Computed values

r2SCAN predicts that wurtzite-structure AlN containing 12.5 at.% zinc and 4.17 at.% molybdenum relative to total cations (fully relaxed, single Al40Zn6Mo2N48 SQS, single domain) (remark: the same calculation in r2SCAN+rVV10 missed its lab check) has a piezoelectric charge constant d33 of 6.3 pm/V, a piezoelectric charge constant d31 of -2.4 pm/V, a piezoelectric charge constant d15 of -2.5 pm/V and a d33,f with in-plane substrate clamping, along c of 4.66 pm/V.
r²SCAN+rVV10 predicts that the reaction Hf(MeCp)2Me(OMe) → C14H19HfO* + H* (by C-H scission; Hf(MeCp)2Me(OMe) = methoxo(methyl)bis(methylcyclopentadienyl)hafnium) at a full inhibitor layer of acetic acid (bound by AcOH → C2H3O2* + ½ H2; 7.6 per nm²), less one molecule per cell, on bare Ru(0001) (1.57 nm² cell) has a r‡(C–H) for the reacting atoms of 1.90 Å, a r‡(H–Ru) for the reacting atoms of 1.86 Å and a r‡(C–Ru) for the reacting atoms of 3.38 Å.
r²SCAN+rVV10 predicts that MgCp2 adsorbed on TiN(111), with a full layer of O in the places of the next N (coverage 1.08 per nm², intact) (remark: an idealized termination) has a net QTAIM charge of the adsorbate of 0.07 e and a change in surface work function due to the adsorbate of -0.32 eV.
PBEsol gives the Σ27 (552)[1-10] symmetric tilt grain boundary in bcc Fe (remark: the same calculation in r2SCAN missed its lab check) a grain-boundary energy, γGB of 1.989 J/m².
optB88-vdW//rev-vdW-DF2 predicts that the reaction Cu(P(CH3)3)(acac)* → Cu(acac)* + P(CH3)3* on Al-terminated θ-CuAl2(001) (acac: acetylacetonate) (remark: the same calculation in rev-vdW-DF2 missed its lab check; a bond is so stretched that an adsorbate may be little more than its pieces; the barrier may be far too high, as the path may not begin at the reactant's lowest pose) has an ETS − EIS, with the adsorbed reactant as initial state of 0.61 eV.
harmonic transition-state theory on optB88-vdW//rev-vdW-DF2 gives the reaction N2H4* → 2 NH2* on Ir(111) precovered with 1.9 (MeCp) per nm² (cell cross-section 1.61 nm^2) (remark: the same calculation in rev-vdW-DF2 missed its lab check on clean surfaces' barriers; any barrier to entering the layer is left out) a log10 of the unblocked reaction probability per gas-surface encounter at 300 °C (no blocking by the layer) of 0.0.
RPBE//rev-vdW-DF2 predicts that I atom transfer from adsorbed SiICH3 to the Si-terminated (112) surface of tetragonal MoSi2, leaving SiCH3* (remark: not checked against measurements; the surface itself rearranges) has a reaction energy E_rxn, non-interacting separate adsorbates of -0.43 eV.
PBEsol on r²SCAN geometries gives Co diffusion by exchange with a vacancy in C1 W2 (P-31m, no. 162) (substituting for W, as a complex with a vacant W site) (remark: not checked against measurements) a binding energy of the solute–vacancy pair (positive values mean binding) of 0.44 eV.
r²SCAN+rVV10//rev-vdW-DF2 gives the decomposition of the BCl adsorbate to B and Cl adatoms on cobalt (0001) (remark: the same calculation in rev-vdW-DF2 missed its lab check) an ETS − EIS, with the adsorbed reactant as initial state of 0.94 eV.
CCSD(T)//ωB97X-D3(BJ) gives gaseous TiF(NH2) (name: amidofluorotitanium) (remark: not checked against measurements; spin-contaminated) a vertical electron affinity (VEA) of 0.74 eV, an adiabatic electron affinity of 0.79 eV and a VDE (anion) of 0.81 eV.
r2SCAN gives In on Ti's site in TiSi2 (Fddd) a q_Bader(In) of 0.35 e, an atomic magnetic moment of indium of 0.0 μB, an Ω_rel of 10.8 Å³, a closest In-Si contact of 2.73 Å and a closest In-Ti contact of 3.19 Å.
HSE06 predicts that interstitial O in a non-crystalline In-Ga-Zn mixed oxide (In:Ga:Zn = 2:1:2 by moles of metal) (site hosting a peroxo group at net defect charge 0, with Ga–O (1.98 Å) and In–O (2.24 Å) bonds to one atom and two Zn–O bonds (1.95, 1.99 Å) to the other) (remark: a learned potential made the glass; not checked against measurements, and a related check on crystals missed; the RPA puts such levels lower in energy; one site in one model) has a transition level (2−/0) below Ec of 0.84 eV.
r²SCAN+rVV10//rev-vdW-DF2 gives NH* → H* + N* on Al/Rh-terminated RhAl(110) (remark: not checked against measurements) a reaction energy E_rxn, non-interacting separate adsorbates of 0.62 eV.
r²SCAN on HSE06 geometries gives the Al_{Si}–N_{O} center in low quartz (SiO2) (charge state 0, total spin 1, approximate point group C1) a total aluminum spin population of -0.01 electrons, a total nitrogen spin population of 1.76 electrons, a total oxygen spin population of 0.24 electrons and a total silicon spin population of 0.01 electrons.
RPBE//rev-vdW-DF2 predicts that the decomposition of surface-bound AlF2 to surface-bound AlF and fluorine adatom on Mo(111) (remark: this method puts whole depositions too far uphill) has a reaction energy E_rxn, non-interacting separate adsorbates of 0.25 eV.
LDA gives wurtzite-structure GaN containing 12.5 at.% lithium and 12.5 at.% tantalum relative to total cations (σ = 0, single SQS configuration, Ga36Li6Ta6N48) (remark: not checked against measurements; the gap is narrow, which makes responses unsure; functionals disagree widely) a thickness-extensional coupling factor squared, k_t² of 0.0 %.
LDA predicts that a 5-layer stack of BN in Ab Ba Cb Ba Ab stacking (atomic planes listed from the bottom, A/B/C for anions and a/b/c for cations) (remark: not checked against measurements) has a mean on-site electrostatic potential of layer 2 with respect to that of layer 1 (layers labeled from the bottom) of 12.7 mV, a mean on-site electrostatic potential of layer 3 with respect to that of layer 2 (layers labeled from the bottom) of -140.4 mV, a mean on-site electrostatic potential of layer 4 with respect to that of layer 3 (layers labeled from the bottom) of 140.4 mV and a mean on-site electrostatic potential of layer 5 with respect to that of layer 4 (layers labeled from the bottom) of -12.7 mV.
a collision-limit estimate on r²SCAN-D4//PBE0-D3(BJ) gives the gas-phase reaction SiCl2(OMe2) → SiCl2 + Me2O (remark: not checked against measurements) an upper limit of log10 k∞ (k∞ in s⁻¹) at 200 °C of 10.6, an upper limit of log10 k∞ (k∞ in s⁻¹) at 300 °C of 11.8 and an upper limit of log10 k∞ (k∞ in s⁻¹) at 400 °C of 12.6.
transition-state theory on rev-vdW-DF2//r²SCAN+rVV10 gives H2 adsorbed on Cu(100), with half a layer of Cl in fourfold hollows (c(2×2)) (simulation cell cross-section 1.01 nm²) (remark: not checked against measurements) a log10[k_des,mol (s⁻¹)] at 150 °C of 12.0, a log10[k_des,mol (s⁻¹)] at 250 °C of 11.9, a log10[k_des,mol (s⁻¹)] at 350 °C of 11.9 and a log10[k_des,mol (s⁻¹)] at 450 °C of 11.8.
LDA gives orthorhombic Pca2_1 Hf0.5Zr0.5O2 with Al and Si on 6.25% and 3.12% of the cation sites and compensating V_O on 1.56% of the O sites (at zero stress, single quasirandom Zr15Hf14Al2SiO63 supercell without domain walls, tensor axes: 1 long axis, 3 along P (P = 0 in fluorite)) (remark: not checked against measurements) an elastic constant C44 of 74 GPa, an elastic constant C55 of 38 GPa and an elastic constant C66 of 90 GPa.
r2SCAN gives an O atom (bonded to 1 In and 2 Ga; 3.61 Å from the defect) at interstitial H (charge +1; as a hydroxyl; nearest metals Ga at 2.4 Å, Zn at 2.7 Å, In at 2.7 Å, Ga at 2.8 Å and In at 3.0 Å) in amorphous indium gallium zinc oxide with an atomic ratio of In:Ga:Zn = 1:2:1 (remark: not checked against measurements; a learned potential made the glass; without the cell's charged background, about 0.2 eV higher per unit of positive charge; with the core hole its sign may differ) an O 1s binding energy shift in the initial-state approximation, relative to the O mean in the pristine film of 0.59 eV and an initial-state chemical shift of the O 1s XPS binding energy from the same atom's defect-free value of 0.21 eV.
PW6B95-D3(BJ)//ωB97X-D3(BJ) gives the gas-phase protolysis MoO2F2 + N2H4 → MoO2(NH2NH)F + HF (remark: the same calculation in ωB97M-V missed its lab check on activation energies; the saddle lies below the separated products) a H(TS) − H(separated reactants) at 298 K on the singlet (S = 0) surface of 7.4 kJ/mol.
rev-vdW-DF2//r²SCAN+rVV10 gives the reaction Ga (adatom) + Si (top layer) → Ga (top layer) + Si (adatom) (an adatom's exchange into the top layer) on clean Si(001)-2×1, strained by +1.5% in its plane (2.44 nm² cell) (remark: not checked against measurements; a bare dimer is flat rather than buckled in some state; its electronic state is in doubt; on this stretched face a flat dimer may be lower) an E_act of 1.32 eV, a reverse reaction barrier of 0.78 eV and an overall barrier height, largest energy difference between any state and a later, higher one of 1.35 eV.
r2SCAN gives beta-Ga2O3 (C2/m) containing 1.6×10²¹ hydrogen atoms per cubic centimeter in place of 2.78% of its oxygen atoms (ordered neutral dopants, 3 Ga neighbors (1 tetrahedral), undoped-host lattice (r2SCAN), site sym. m, w/o SOC) (remark: the same calculation in HSE06 missed its lab check; another form is close in energy, and other methods may prefer it) an electron effective mass from the plasma frequency of 0.625 mₑ and a bare plasma energy of 1.87 eV.